Simulation summary

crystal	system	theory	remark	result
decomposition of TaBr₅* to TaBr₄* + Br* over silicon-terminated TaSi₂(10-12) with preadsorbed iodine (6.5 atoms/nm²)	supercell area of 1.53 nm²	optB88-vdW//rev-vdW-DF2	the same calculation in rev-vdW-DF2 missed its lab check on clean surfaces' barriers; the surface itself rearranges; the layer rearranges into a higher form than its reference, and a lower one may exist; the search may have missed a lower arrangement of the layer; only an estimate, as no saddle converged	energy of the transition state relative to the gas-phase reactant 0.85 eV
reaction CH₃CH(CH₃)OH* → CH₃CH(CH₃)O* + H* on Ir(111) precovered with 1.9 hfac per nm²	1.61 nm² cell, hfac: hexafluoroacetylacetonate	r²SCAN+rVV10//rev-vdW-DF2	the same calculation in rev-vdW-DF2 missed its lab check on clean surfaces' barriers; any barrier to entering the layer is left out	energy of the transition state relative to the gas-phase reactant -0.34 eV
the reaction MoO2(acac)2* → MoO2(CH3C(O)CHC(CH2)O)(acac)* + H* on Mo(321) precovered with 5.4 CH3 per nm²	1.67 nm² cell, acac: acetylacetonate	r²SCAN+rVV10//rev-vdW-DF2	the same calculation in rev-vdW-DF2 missed its lab check on clean surfaces' barriers; a stray imaginary mode, so a lower structure may lie near; the layer rearranges into a higher form than its reference, and a lower one may exist; the search may have missed a lower arrangement of the layer	energy of the transition state relative to the gas-phase reactant -4.81 eV
reaction Co(iPr-amd)2* → Co(iPr-amd)* + iPr-amd* on Si-terminated CoSi2(111) precovered with 5.4 Cl per nm²	1.49 nm² cell, iPr-amd: N,N'-diisopropylacetamidinate	rev-vdW-DF2	this method missed its lab check on clean surfaces' barriers; a lower path may have been missed	energy of the transition state relative to the gas-phase reactant 0.19 eV
conversion of adsorbed (CH₃)₃CNH₂ to adsorbed CH₃C(CH₂)(CH₃)NH₂ plus adsorbed hydrogen on Ru(0001) covered beforehand by 1.3 COD per nm²	1.59 nm² cell, cod: 1,5-cyclooctadiene	RPBE//rev-vdW-DF2	any barrier to entering the layer is left out	energy of the transition state relative to the gas-phase reactant 0.93 eV
the reaction CH3OH* → CH3O* + H* on Rh(211) precovered with 2.8 CH2CHCH2 per nm²	1.07 nm² cell	rev-vdW-DF2	this method missed its lab check on clean surfaces' barriers; any barrier to entering the layer is left out	energy of the transition state relative to the gas-phase reactant 0.08 eV
WOF₄* → WF₄* + O* on the Si-terminated tetragonal WSi₂(112) surface with 3.2 N(CH₃)₂/nm² preadsorbed	supercell area of 1.24 nm²	RPBE//rev-vdW-DF2	the barrier may be too high, as the path starts above the reactants' lowest state; the surface itself rearranges; a lower path, on which other bonds change too, may exist; any barrier to entering the layer is left out; only an estimate, as no saddle converged; further bonds break past the saddle	energy of the transition state relative to the gas-phase reactant 2.08 eV
reaction Ni(iPr-dad)2* → Ni(CH3CH(CH3)NCHCHNC(CH3)CH3)(iPr-dad)* + H* on Al/Ni-terminated NiAl(110) precovered with 1.8 CH3CH(CH2)CH3 per nm²	1.64 nm² cell, iPr-dad: 1,4-diisopropyl-1,4-diazabutadiene	RPBE//rev-vdW-DF2	any barrier to entering the layer is left out	energy of the transition state relative to the gas-phase reactant 2.11 eV
reaction Ti(CH3)2Cp2* → Ti(CH2)(CH3)Cp2* + H* on Si-terminated C54-TiSi2(111) precovered with 8.8 Cl per nm²	supercell area of 1.82 nm²	rev-vdW-DF2	this method missed its lab check on clean surfaces' barriers; the barrier may be far too high, as the path may not begin at the reactant's lowest pose; the surface itself rearranges; counts from the reactant's rearranged layer; the top may be too high, as its layer is in a higher form than the reactant's; may include a further rebuilding of the surface; only an estimate, as no saddle converged	energy of the transition state relative to the gas-phase reactant 2.24 eV
Al(C₂H₅)₃(ads) → Al(C₂H₅)₂(ads) + C₂H₅(ads) on the Al-terminated (100) surface of RuAl at a CO precoverage of 7.4 nm⁻²	supercell area of 1.07 nm²	rev-vdW-DF2	this method missed its lab check on clean surfaces' barriers; the barrier may be too high, as the path starts above the reactants' lowest state; the surface itself rearranges; the layer rearranges into a higher form than its reference, and a lower one may exist; any barrier to entering the layer is left out; an earlier saddle may be higher	energy of the transition state relative to the gas-phase reactant -0.56 eV
SiH₃N(CH₃)₂* dissociation into SiH₂N(CH₃)₂* and H* on the Si-terminated (112) surface of tetragonal MoSi₂ with 6.5 preadsorbed Br atoms per nm²	supercell area of 1.24 nm²	r²SCAN+rVV10//rev-vdW-DF2	the same calculation in rev-vdW-DF2 missed its lab check on clean surfaces' barriers; the layer has a lower arrangement that the search missed; the surface itself rearranges	energy of the transition state relative to the gas-phase reactant 0.53 eV; energy of the transition state less that on the clean surface, both relative to the gas 1.44 eV
SiH₄* → SiH₃* + H* on Ru/Si-terminated CsCl-type RuSi(110) with 8.2 Cl/nm² preadsorbed	supercell area of 0.97 nm²	rev-vdW-DF2	this method missed its lab check on clean surfaces' barriers; the layer has a lower arrangement that the search missed; the surface itself rearranges; the layer rearranges into a higher form than its reference, and a lower one may exist; the search may have missed a lower arrangement of the layer; any barrier to entering the layer is left out	energy of the transition state relative to the gas-phase reactant -0.33 eV
reaction Ni(CH2CHCH2)(Cp)* → Ni(CH2CCH2)(Cp)* + H* on Si-terminated NiSi2(111) precovered with 5.2 I per nm²	supercell area of 1.15 nm²	optB88-vdW//rev-vdW-DF2	the same calculation in rev-vdW-DF2 missed its lab check on clean surfaces' barriers; any barrier to entering the layer is left out	energy of the transition state relative to the gas-phase reactant -0.06 eV
the reaction Co(CH2CHCH2)(CO)3* → Co(CO)3* + CH2CHCH2* on Co/Si-terminated CoSi(100) precovered with 15.4 H per nm²	1.56 nm² cell	optB88-vdW//rev-vdW-DF2	the same calculation in rev-vdW-DF2 missed its lab check on clean surfaces' barriers; DFT didn't follow the whole path	energy of the transition state relative to the gas-phase reactant -0.05 eV; energy of the transition state less that on the clean surface, both relative to the gas 0.78 eV